{"formula": "ZrCl₂I₂", "sg": "P2/c", "case": "neutral interstitial copper, 30-atom supercell, elemental reference states", "xc": "r²SCAN+D3(BJ)-ATM", "remark": "doubtful: it includes the strain energy of another functional's geometry", "ΔE_f [eV]": 1.06}
{"formula": "AlIn₆As₂Sb₅", "sg": "Cm", "case": "neutral antisite antimony on the indium sublattice (site 5 of 6), 42-atom supercell, elemental reference states", "xc": "SevenNet-0 (machine-learned potential)", "ΔE_f [eV]": 0.75}
{"formula": "Mg3RhPt2", "sg": "P-3m1", "case": "neutral Pt vacancy (site 2 of 3), 48-atom cell, from the pure elements", "xc": "r2SCAN", "ΔE_f [eV]": 1.87}
{"formula": "GaAg₂Ba₄", "sg": "R3̄m", "case": "neutral barium vacancy (13-fold site), 28-atom supercell, elemental reference states", "xc": "HSE06", "remark": "doubtful: it includes the strain energy of another functional's geometry", "ΔE_f [eV]": 1.77}
{"formula": "monoclinic V6C5", "sg": "C2/m", "case": "neutral C vacancy (site 1 of 3), 33-atom cell, C-rich", "xc": "TM", "remark": "doubtful: it includes the strain energy of another functional's geometry", "ΔE_f [eV]": 1.54}
{"formula": "Y₈Te", "sg": "P6̄2m", "case": "neutral yttrium vacancy (13-fold site), supercell size: 27 atoms, chemical potential limit: Y-rich", "xc": "PET-OMat-S (machine-learned potential)", "ΔE_f [eV]": 1.70}
{"formula": "Mg2AgGeTe4", "sg": "I-42m", "case": "neutral Mg interstitial, 32-atom cell, from the pure elements", "xc": "r²SCAN+D3(BJ)", "ΔE_f [eV]": -1.47}
{"formula": "AlCr₃Nb₂", "sg": "R3̄m", "case": "neutral antisite niobium on the aluminum sublattice, 24-atom supercell, elemental reference states", "xc": "r²SCAN-L", "remark": "doubtful: it includes the strain energy of another functional's geometry", "ΔE_f [eV]": 1.71}